DFT results

[GGA-PBE] GaVC2 (P3m1), +3% uniaxial strain along [0001] (remark: doubtful): density of states within about 0.2 eV of the Fermi level = 0.275 states/eV per atom
[GGA-PBEsol] monoclinic ordered Ge0.625Si0.375 (#8), (001) biaxial strain, ε = +1% (remark: doubtful: the gap is so narrow that the bands may be crossed or inverted): calculated band gap = 0.11 eV
[PET-OMat-S (machine-learned potential)] trigonal ordered In0.5Sc0.5N (#156): volume = 15.3 Å³/atom
[GGA-PBEsol] rhombohedral calcium nitride bromide (Ca2NBr) (#166): lattice constant a = 3.662 Å, lattice constant c = 20.43 Å, density = 3.654 g/cm³, mean distance to the nearest neighbour = 2.589 Å, shortest distance from Br to its first shell of neighbours = 3.049 Å, longest distance from Br to its first shell of neighbours = 3.049 Å; vs lab value: a = 3.717, c = 21.558 Å
[PBE+D4] trigonal potassium dichloroargentate (KAgCl2) (#164): hole mass (harmonic mean over directions) = 1.528 m_e
[GGA-PBE] orthorhombic ordered Mg0.5Cd0.5F2 (#65), +3% biaxial (010) strain at constant perpendicular cell length: energy relative to the unstrained cell = 15.13 meV/atom, mean in-plane stress, positive in tension = 6.043 GPa
[LAK] BaBi2 (P6/mmm), on the lattice of BaSb2 (remark: doubtful): mean Fermi velocity = 5.547 10⁵ m/s
[RPBE] trigonal SrZn2Sb2 (#164), uniaxially strained by -3% along [11-20]: density of states within about 0.2 eV of the Fermi level = 0.026 states/eV per atom, energy relative to the unstrained cell = 5.448 meV/atom, uniaxial stress, positive in tension = -1.941 GPa
[PET-OMAD-S (machine-learned potential)] monoclinic ordered Sc0.6In0.4N (#12): shear modulus (Hill average) = 114.0 GPa, Young's modulus (Hill average) = 283.6 GPa
[r2SCAN+D3(BJ)] monoclinic ordered TlGaS0.25Se1.75 (#6) (remark: doubtful: it includes the strain energy of another functional's geometry): formation energy = -0.47 eV/atom
[GGA-PBEsol] cubic sodium thioantimonate (Na3SbS4) (#217), uniaxially strained by +2% along [111]: calculated smallest direct gap = 1.824 eV
[GGA-PBE] monoclinic ordered Mg0.5Zn0.5SiN2 (#4), uniaxially strained by -1.5% along [001] (remark: doubtful): hole mass (harmonic mean over directions) = 1.341 m_e